We ran r2SCAN meta-GGA on KNb4O4F2 (P4/mmm) and found that its formation energy is -2.37 eV/atom. When Sc3MgRh2 (P4/mmm) is calculated with r2SCAN meta-GGA, the formation energy is -0.73 eV/atom. We ran r2SCAN meta-GGA on La4ZnTe3 (Cmmm) and found that its formation energy is -1.43 eV/atom. We ran r2SCAN meta-GGA on InGaTe3 (Cc) and found that its formation energy is -0.43 eV/atom. We ran r2SCAN+D4 on Sb4S3 (R-3m) and found that its formation energy is -0.15 eV/atom. We ran r2SCAN+rVV10 on ScSbSe3 (R3m) and found that its formation energy is -1.09 eV/atom. We ran r2SCAN meta-GGA on Fe6RhSi (P4/mmm) and found that its formation energy is -0.13 eV/atom. We ran r2SCAN meta-GGA on NiAs-type PdSb and found that its formation energy is -0.43 eV/atom.